Calculated properties

Calculations on the reaction O-As(NMe2)2* + H2O → O-As(NMe2)(OH)* + HNMe2 (co-reactant's ligand exchange; following O-H* + As(NMe2)3 → O-As(NMe2)2* + HNMe2; the grafted As is bonded to one O of the surface) on hydroxylated α-cristobalite SiO₂(101) (single silanols, 4.9 OH/nm²) (1.63 nm² cell) with transition-state theory on HSE06-D3(BJ)//r2SCAN+rVV10 (remark: r2SCAN+rVV10 missed its lab check on barriers) yield a log10(kf/s⁻¹) at 300 °C starting from the adsorbed pre-reaction complex of 1.8 and a log10(kf/s⁻¹) at 400 °C starting from the adsorbed pre-reaction complex of 3.4.
Calculations on the reaction N2H4(g) → N2H3* + H* (dissociative adsorption; N2H3 goes to the In adatom and H to the N rest atom) at an adatom and the nearest rest atom (bare In and bare N) on clean InN(000-1) with a 2×2 In-adatom reconstruction (1.30 nm² cell) with transition-state theory on rev-vdW-DF2//r2SCAN+rVV10 (remark: r2SCAN+rVV10 missed its lab check on barriers) yield a lg(k/s⁻¹), adsorbed state → TS, at 400 °C of 12.1, a lg(k/s⁻¹), adsorbed state → TS, at 550 °C of 12.2 and a lg(k/s⁻¹), adsorbed state → TS, at 700 °C of 12.3.
Calculations on the reaction SH* → S* + H* (decomposition of an adsorbed fragment; the group's H moves to a surface Ge atom that is bonded to its site, and its S atom bonds to a surface Ge atom that is two bonds from its site) at neighbouring atoms of two dimers in one row (Ge-SH and Ge-H) on clean Ge(001)-(2×1) apart from the reaction site (2.56 nm² cell) with transition-state theory on r2SCAN+rVV10 (remark: this method missed its lab check on barriers; a state with two lone dangling bonds may have a lower, spin-polarized form) yield a log10(k/s⁻¹) at 300 °C of 2.9, a log10(k/s⁻¹) at 400 °C of 4.3 and a log10(k/s⁻¹) at 500 °C of 5.3.
Calculations on the reaction C-H* + ZnEt2 → C-ZnEt* + C2H6 (ligand exchange on a hydrogen-ended surface) on diamond(111):H, one H bonded to each top-layer C atom (0.88 nm² cell) with transition-state theory on ωB97M-V//r2SCAN+rVV10 with a CCSD(T) cluster correction (remark: not checked against measurements) yield a lg(k/s⁻¹), adsorbed state → TS, at 300 °C of -11.5 and a lg(k/s⁻¹), adsorbed state → TS, at 400 °C of -7.9.